Calculations on a parallel bilayer of InSe in AbbA AbbA stacking (under a vertical pressure of 4 GPa, sites lettered from the bottom, anions in capitals) with rev-vdW-DF2 (remark: not checked against measurements; sensitive to the choice of valence shells) yield an energy (enthalpy) relative to AbbA BccB stacking of 353.08 meV per unit cell and an interlayer spacing between the facing atomic planes of 3.299 Å.